[r²SCAN] CoNiV2Sb4 [P312]: atomic volume = 19.5 Å3/atom
[r²SCAN] Cd2ZnS2Se [Cmc2_1]: E_f = -0.83 eV/atom
[TASK] Ca3ScNP2 [Immm]: calculated lowest direct band-gap energy E_dir = 1.488 eV
[GGA-PBEsol] FeIr6Cu [P4/mmm], -2.4% axial strain in the [110] direction: calculated E_gap = 0.00 eV
[WC] Al8N2P4SbAs [Fmm2], +4.5% uniaxial strain along [001]: density of states within about 0.4 eV of the Fermi energy = 0.095 states/eV per atom
[HSE] Ra2LaOsO6 [Fm-3m], +3% biaxial strain in (001), no Poisson relaxation: largest single-site spin moment (m_max) = 2.248 μB
[GGA-PBEsol] InAl5As4Bi2 [P3m1]: atomic volume = 26.4 Å3/atom
[r²SCAN] Sr4In3Al [Pmm2], shear strain of +1.2% between the [100] and [001] directions: density of states within about 0.2 eV of the Fermi energy = 0.525 states/eV per atom, strain-induced change in total energy = 0.175 meV/atom, τ = 0.151 GPa